Simulation summary

The reaction Ru(tmm)(CO)3 → C7H5O3Ru* + H* (by C-H scission, and then H2O leaves to the gas; Ru(tmm)(CO)3 = tricarbonyl(trimethylenemethane)ruthenium) at a full inhibitor layer of acetylacetone (enol) (bound by Hacac + OH* → C5H7O2* + H2O; 2.8 per nm²) on wz-CoO(0001) with 5.7 bridging OH nm⁻², as a model of the native oxide on cobalt (1.40 nm² supercell) was studied in r2SCAN+rVV10 (remark: not checked against measurements), where its TS energy relative to separated reactants equals 1.49 eV, its activation barrier from the adsorbed state equals 2.08 eV, its change in transition-state energy due to the inhibitor (inhibited − uninhibited, most favorable site on each) equals 1.26 eV, its energy of the adsorbed products relative to the separated reactants equals 1.29 eV and its ΔE_r for non-interacting reactants going to non-interacting products equals 2.49 eV. Within ωB97M-V//r2SCAN+rVV10, the reaction N-H* + Ru(EtCp)2 → N-Ru(EtCp)* + EtCpH (Ru(EtCp)2 = bis(ethylcyclopentadienyl)ruthenium) at a full inhibitor layer of benzotriazole (bound by benzotriazole + NH2* → C6H4N3* + NH3; 3.4 per nm²), less one molecule per cell, on a-Si₃N₄ with 4.3 NH₂/nm² and 4.3 NH/nm² (1.16 nm² supercell) (remark: not checked against measurements; its edge-sharing tetrahedra may be unusually reactive; one patch of a glass that a learned potential made; the slab has a lower form) is found to have a TS energy relative to separated reactants of 2.04 eV, an activation barrier from the adsorbed state of 3.38 eV, a change in transition-state energy due to the inhibitor (inhibited − uninhibited, most favorable site on each) of 0.05 eV, an energy of the adsorbed products relative to the separated reactants of 1.00 eV and a ΔE_r for non-interacting reactants going to non-interacting products of 1.85 eV. Within ωB97M-V//r2SCAN+rVV10, the reaction O-H* + Ru(tmm)(CO)3 → O-Ru(CO)3(tmm·H)* (Ru(tmm)(CO)3 = tricarbonyl(trimethylenemethane)ruthenium) at a full inhibitor layer of butanethiol (bound by BuSH + OH* → C4H9S* + H2O; 3.3 per nm²) on a-HfO₂ slab with 6.7 surface OH per nm² (1.19 nm² supercell) (remark: not checked against measurements; from a constrained structure, not a true saddle; one patch of a glass that a learned potential made; the true top may be higher) is found to have a TS energy relative to separated reactants of 1.93 eV, an activation barrier from the adsorbed state of 2.72 eV and a change in transition-state energy due to the inhibitor (inhibited − uninhibited, most favorable site on each) of 1.38 eV. The reaction Si-O + HCl → Si-Cl + H-O of one molecule with one Si-O bond in amorphous SiO2 with one OH group to six Si (modelled as Si36O75H6) (at one 1.64 Å bond picked as typical, with the attacked Si bonded to 4 O, and the leaving O to 2 Si at an angle of 132° to the bond) was studied in rev-vdW-DF2 on r2SCAN+rVV10 geometries (remark: barely checked against measurements; the glass is a bond-switching model; probably about 0.2 eV too low, to judge by coupled cluster on molecules; the highest of 2 saddles; includes a lasting rearrangement of the glass), where its E(TS) − E(free molecule) − E(empty glass) equals 1.72 eV.